{"formula": "(010)-oriented CrNbTe5 surface", "sg": "P21/m", "case": "5.7 Å thick film", "xc": "hybrid DFT (HSE06)", "net spin moment [μB/atom]": 0.43}
{"formula": "Ta3VW4", "sg": "P4/mmm", "case": "(110) surface, 4.5 Å film", "xc": "DFT (r2SCAN)", "electron work function [eV]": 4.71}